Computed values

1. α-Al2O3(0001), hydroxylated, 15.3 bridging OH groups/nm², reaction O-H* + Ta(NMe2)5 → O-Ta(NMe2)4* + HNMe2 (first ligand exchange), 1.37 nm² cell: HSE06-D3(BJ)//r²SCAN+rVV10 (remark: not checked against measurements; other bonds change too) energy of the separated products relative to the separated reactants -0.42 eV
2. Mo(NMe2)4 adsorbed on bare β-Mo2N(001), coverage 0.69 per nm², intact: r²SCAN+rVV10 (remark: the surface is metastable, as it has a lower form) minimum Mo_ads–Mo_surf bond length 2.56 Å, shortest N_ads–Mo_surf bond distance 2.17 Å, shortest Mo_ads–N_surf bond distance 2.02 Å, largest Δr(Mo–N) upon adsorption 0.298 Å, largest Δr(C–H) upon adsorption -0.018 Å, largest Δr(C–N) upon adsorption 0.015 Å
3. non-crystalline InGaZnO4 formed by cooling at 270 kelvin per picosecond, O atom (bonded to 3 In and 1 Zn; 2.61 Å from the defect) at an O vacancy holding one H (charge +1; as H on metal; the missing O was bonded to 2 In and 1 Ga; nearest metals Ga at 1.9 Å, In at 2.3 Å, In at 2.6 Å, Zn at 2.8 Å and In at 3.1 Å): r2SCAN (remark: not checked against measurements; a learned potential made the glass; without the cell's charged background, about 0.2 eV higher per unit of positive charge; with the core hole its sign may differ) O 1s binding energy shift without final-state effects, relative to the O average in the defect-free film 0.54 eV, defect-induced initial-state shift in the O 1s binding energy of the same atom 0.35 eV
4. gaseous Hf(NCO), name: (isocyanato)hafnium: B2GP-PLYP-D3(BJ)//ωB97X-D3(BJ) (remark: not checked against measurements) vertical IP 6.93 eV, IE_ad 6.70 eV, E(neutral) − E(anion) with both at the neutral equilibrium geometry 0.41 eV, AEA 0.46 eV, E(neutral) − E(anion) at the anion's equilibrium geometry 0.66 eV
5. NH2NH(ads) → NHNH(ads) + H(ads) on the Ru(10-11) surface: r²SCAN+rVV10//rev-vdW-DF2 (remark: the same calculation in rev-vdW-DF2 missed its lab check) transition-state energy relative to the adsorbed reactant 0.80 eV
6. alpha-quartz silicon(IV) oxide, complex formed by a H interstitial defect and an As-for-Si substitution, charge -1, spin 1/2, about C1 symmetry, nucleus: O with 1 Si at 1.58 Å and 1 As at 1.98 Å, 1.98 Å from the atom with the most spin: HSE06 (remark: this charge is never the stable one) isotropic ¹⁷O HFCC -56.6 MHz, ¹⁷O anisotropic hfi parameter (A∥ − a)/2 -7.88 MHz, ¹⁷O CQ 3.65 MHz, EFG asymmetry parameter η 0.73, site spin magnetisation (Voronoi-cell integration) 0.055 electrons, spin-up minus spin-down s occupation in the atom's PAW sphere 0.006 electrons
7. clean (-111) facet of monoclinic HfO2, reaction MoF6 → MoF5* + F* (dissociative adsorption), 1.31 nm² cell: ωB97M-V//r²SCAN+rVV10 (remark: not checked against measurements; a further reaction gives a lower product) reaction energy relative to the separated reactants -3.75 eV
8. wurtzite-type AlN with boron substituted on 8.33% of the cation sites, stress-free, one quasi-random Al44B4N48 cell: r²SCAN+rVV10 open-circuit longitudinal sound velocity along the c axis 11.25 km/s
9. Si0.5Ge0.5(100) 2×1 with a single F bonded to each dimer atom, etch step F(g) → F (on its neighbour Ge), with none of the surface's bonds parted (the first reaction of F• near the Ge-Ge back bond of (*Ge)GeF3; once the site has reacted with 2 F2), 1.22 nm² cell: HSE06-D3(BJ)//r²SCAN+rVV10 (remark: this method missed its lab check on barriers; a barrierless path may exist; a lower path may exist; another bond may react more easily; its electronic state is in doubt; one random arrangement of the alloy; semilocal DFT tends to lower or remove radicals' barriers; the etchant has already bound at the start; the saddle may be that of another motion) activation barrier from the start of the path 0.89 eV, transition-state energy relative to the separated reactants -2.32 eV
10. PSG with a 1:8 P:Si atomic ratio (modeled as Si32P4O74), one H2 molecule: transition-state theory on r²SCAN on r²SCAN+rVV10 geometries (remark: not checked against measurements; the glass is a bond-switching model; uncertain by an order of magnitude or more; a real film may be far more permeable) log10 P (P in mol m⁻¹ s⁻¹ Pa⁻¹, dilute gas, 25 °C, median of 5 cells) -22.2, log10 P (P in mol m⁻¹ s⁻¹ Pa⁻¹, dilute gas, 200 °C, median of 5 cells) -18.9, log10 P (P in mol m⁻¹ s⁻¹ Pa⁻¹, dilute gas, 400 °C, median of 5 cells) -17.1, log10 P (P in mol m⁻¹ s⁻¹ Pa⁻¹, dilute gas, 900 °C, median of 5 cells) -15.3
11. SiHF_ads → SiF_ads + H_ads on silicon-terminated TiSi2(111) with the C54 structure: RPBE//rev-vdW-DF2 (remark: the surface itself rearranges) transition-state energy relative to the adsorbed reactant 0.58 eV
12. wurtzite GaN with Zn on 12.5% of the cation sites and W on 4.17% of the cation sites, stress-free, one quasi-random Ga40Zn6W2N48 cell: r²SCAN+rVV10 mean basal-plane Born effective charge of Ga (⊥ c) 2.70 e, average Born effective charge of Ga along the c axis 2.83 e, mean basal-plane Born effective charge of Zn (⊥ c) 1.93 e, average Born effective charge of Zn along the c axis 2.07 e, mean basal-plane Born effective charge of W (⊥ c) 3.32 e, average Born effective charge of W along the c axis 4.28 e
13. one Ru atom on free-standing pristine monolayer 1H-MoSe2: rev-vdW-DF2 on r²SCAN+rVV10 geometries (remark: the same calculation in r2SCAN+rVV10 missed its lab check) penetration transition-state energy vs. free atom -1.80 eV
14. V_O in amorphous In-Ga-Zn-O (In:Ga:Zn = 2:1:1 at. ratio), 171-atom sample no. 2, Fermi level at the conduction band minimum, against ½O2: DD-PBE0 (remark: a learned potential made the glass; not checked against measurements; corrected for the glass's own relaxation) formation energy E^f[X^q] of the lowest-energy site, q = +2 2.73 eV
15. H_i defect in amorphous In-Ga oxide, cation ratio In:Ga = 1:1, 180-atom sample no. 2: HISS (remark: a learned potential made the glass; not checked against measurements) Ec − E(+1/-1) between the ground-state sites of the two charge states (q = -1: hydride only) -0.78 eV, energy separation EC − ET for the +1/-1 transition between the lowest-energy sites of the two charge states -0.69 eV
16. gaseous AsO(OH)2, name: dihydroxooxoarsenic: ωB97M-V//ωB97X-D3(BJ) (remark: not checked against measurements) IE_ad 9.08 eV, E(neutral) − E(anion) with both at the neutral equilibrium geometry 2.64 eV, AEA 3.36 eV, E(neutral) − E(anion) at the anion's equilibrium geometry 3.66 eV
17. tetragonal Au2 Be1 [I4/mmm], averaged over orientations, single crystal with fully diffuse surfaces: PBEsol + a Boltzmann size-effect model (remark: not checked against measurements; its bulk resistivity comes from a calculation that missed its lab check) thin-film resistivity at 295 K and 5 nm thickness 14.7 uOhm cm, thin-film resistivity at 295 K and 10 nm thickness 10.9 uOhm cm, thin-film resistivity at 295 K and 20 nm thickness 8.79 uOhm cm, thin-film resistivity at 295 K and 50 nm thickness 7.52 uOhm cm
18. Si(100)-2×1:H, with a single H on every dimer atom, reaction Mo(C6H6)2 → Mo(C6H6)* + C6H6, 1.18 nm² cell, gas at 10 Pa: transition-state theory on rev-vdW-DF2//r²SCAN+rVV10 (remark: this method missed its lab check on sticking probabilities; a lower path may exist; a structure isn't fully relaxed; other bonds change too; the saddle covers only part of the step) log10 of the probability of reaction per gas-surface collision at 250 °C -13.5
19. a-SiCN:H with 39 at.% H (modeled as Si36N22C28H54), reaction Si-CH3 + HBr → Si-Br + CH4 of one molecule with one Si-CH3 bond, at one 1.86 Å bond picked as typical, with the attacked Si bonded to 2 N and 2 C, and the leaving C to 3 H and 1 Si at angles of 110°, 110° and 113° to the bond: PBE0-D3(BJ) on r²SCAN+rVV10 geometries (remark: the same calculation in r2SCAN+rVV10 missed its lab check on reaction energies; the glass is a bond-switching model) E_products − E_reactants (free molecule and empty glass as reactants, byproduct removed to the gas phase) -1.29 eV
20. gaseous Mg(SMe)2, name: bis(methanethiolato)magnesium: ωB97M-V without VV10//ωB97X-D3(BJ) (remark: not checked against measurements) α_iso (static, electronic) 14.5 Å^3
21. RhSi [Pnma], free-standing 0.31 nm thick (010) film, 2 atomic layers: r2SCAN separation of atomic planes 1 and 2 from the top after relaxation 1.157 Å
22. gas-phase dissociative ionization e⁻ + ZnMe2(NCMe) → ZnMe(NCMe) + CH3⁺ + 2 e⁻, NCMe: acetonitrile: ωB97M-V//ωB97X-D3(BJ) (remark: not checked against measurements) thermochemical threshold at 0 K 12.91 eV
23. fcc copper, Ti substitutional: RPBE (remark: the same calculation in PBEsol missed its lab check) Ω_rel 5.0 Å^3, rate of change of formation energy with (111) in-plane biaxial tensile strain -51 meV/%, ∂E_form/∂ε for [100] uniaxial loading with free lateral relaxation, tensile strain positive -7 meV/%
24. gaseous RuCp2, name: bis(cyclopentadienyl)ruthenium: B2GP-PLYP-D3(BJ)//ωB97X-D3(BJ) vertical IP 7.46 eV
25. tetragonal Ni2 P2 Y1 [I4/mmm], r2SCAN structure: r²SCAN + SOC + Boltzmann transport with a constant mean free path (remark: the same calculation in r2SCAN missed its lab check) initial slope dρ_H/dB of the ordinary Hall resistivity for B ∥ a at 295 K (negative if electron-like) 2.72 ×10⁻¹⁰ m³/C, ordinary weak-field Hall coefficient at 295 K with the field along the c axis (negative for electron-like carriers) 3.35 ×10⁻¹⁰ m³/C, orientationally averaged weak-field ordinary Hall coefficient at 295 K 2.93 ×10⁻¹⁰ m³/C
26. Ga-doped m-Hf0.5Zr0.5O2 (P21/c), 6.25 cat% Ga, with 1.56% compensating O vacancies, clamped to the polar phase's (001) plane at -2% biaxial strain, in its own lowest orientation, one quasi-random Hf15Zr15Ga2O63 cell: r²SCAN+rVV10 crystallographic density 8.039 g/cm^3, effective polar phonon frequency ω_eff 358 1/cm
27. gas-phase reaction Hf(CH3)2Cp2 → Hf(CH3)2Cp + Cp: ωB97M(2)//PBE0-D3(BJ) (remark: not checked against measurements) molar reaction enthalpy at 298 K 460.0 kJ/mol
28. bcc wolfram, Cr substitutional: RPBE (remark: the same calculation in PBEsol missed its lab check) diagonal component of the isotropic elastic dipole tensor, P11 = P22 = P33 (positive for lattice expansion) -6.8 eV
29. gas-phase DEA reaction NSi2H6 + e⁻ → SiH3NSiH2⁻ + H, parent molecule: disilylaminyl radical: ωB97M-V//ωB97X-D3(BJ) (remark: not checked against measurements) thermochemical threshold at 0 K 0.76 eV
30. Co/Si-terminated CoSi(100) with adsorbed SiClI: r²SCAN+rVV10//rev-vdW-DF2 (remark: the same calculation in rev-vdW-DF2 missed its lab check; the slab's lower magnetic state isn't used) E_f (vs. HCl(g), SiH4(g), HI(g), H2(g)) -3.30 eV
31. O vacancy near the amorphous HfO2/amorphous InGaZnO4 interface, 0.8 Å into the amorphous InGaZnO4 from interface 1, total charge +2, reaction: H in the O vacancy + H on a nearby anion → the vacancy + H2: r2SCAN (remark: one path at one site in one model; only H's modes are counted; not checked against measurements) zero-point energy of the transition state minus that of the reactant state, with hydrogen -0.159 eV, ΔZPE of the forward barrier for D -0.113 eV, ZPVE correction to the reverse reaction barrier with H -0.036 eV, ZPE correction to the reverse activation energy (D) -0.026 eV, ZPE correction to the reaction energy (H) -0.123 eV, zero-point energy contribution to ΔE of reaction, with deuterium -0.087 eV
32. triclinic HfZrO4 (hafnium zirconate) [P-1], Mg-for-Hf substitution, an ordered alloy, with the pure elements as reservoirs: rev-vdW-DF2 with HSE06 band edges (remark: not checked against measurements) defect formation energy at mid-gap 4.18 eV, ground-state defect charge for EF − EV = Eg/2 -2 e